Computed values

* an SnS-type monolayer of Pb2SeTe (Pb and Se above, Pb and Te below), uniform polarization reversal at fixed lattice, s is the path length over all atoms: r2SCAN+rVV10 (remark: not checked against measurements) armchair component of the metal polar displacement at path length s = 0.46 Å -0.11 Å, armchair component of the metal polar displacement at path length s = 0.52 Å -0.14 Å, armchair component of the metal polar displacement at path length s = 0.6 Å -0.17 Å